DFT results

We ran vdW-DF-C09 on Sn5Se3Te2 (space group No. 12) (under an applied pressure of 1.5 GPa) and found that its calculated band gap is 0.0 eV.

When LiScHf2O6 (space group No. 146) (constrained to the LiScPb2O6 lattice) is calculated with evGW@r2SCAN, the calculated band gap is 7.7 eV.

When BeCd3Se2Te2 (space group No. 25) (constrained to the BeZn3Se2Te2 lattice) is calculated with HSE06, the calculated band gap is 2.1 eV.

When Zn8AlGa (space group No. 12) ((001) plane strained biaxially by -1.5%) is calculated with r2SCAN-L, the calculated band gap is 0.0 eV.

We ran vdW-DF-cx on KV2Br6 (space group No. 162) (NSP calculation) and found that its calculated band gap is 0.0 eV.

When Mn3Co5 (space group No. 25) ((001) plane strained biaxially by +1.5%) is calculated with PBEsol, the calculated band gap is 0.0 eV.

When Sn3Pb2Si (space group No. 156) is calculated with PBEsol, the calculated band gap is 0.0 eV.

We ran HSE06 on tetragonal Nb5Ge3 (under an applied pressure of 5 GPa) and found that its calculated band gap is 0.0 eV. In the lab, Nb5Ge3 (I4/mcm) at ambient pressure shows a band gap of 0 eV (a metal, no gap).

When Ba5BiPO2 (space group No. 8) is calculated with r2SCAN, the calculated band gap is 1.4 eV.

When VMo8 (space group No. 139) is calculated with HSE03, the calculated band gap is 0.0 eV.

We ran r2SCAN0 on B4PAsSb2 (space group No. 38) and found that its calculated band gap is 2.0 eV.

When Cu2GaAlS4 (space group No. 5) is calculated with EV93, the calculated band gap is 1.7 eV.

We ran TASK on ruthenocene (C10H10Ru) (shear strain of +3% between the [100] and [001] directions) and found that its calculated band gap is 4.2 eV.

When CCl4 (space group No. 43) is calculated with DD-PBE0, the calculated band gap is 7.9 eV.

When Rb2MgIBr3 (space group No. 71) (under an applied pressure of 3 GPa) is calculated with M05-2X, the calculated band gap is 7.3 eV.

We ran LDA on BaP2O4H4 (space group Ccce) (+1% uniaxial strain along [001]) and found that its calculated band gap is 4.6 eV.